Compound & Space group & Functional & Computed least direct gap [eV] & Density [g/cm³] & Energy above competing phases [meV/atom] \\
\hline
LiCd2AlTe4 & I-4 & HSE & 2.31 & 4.94 & 5 \\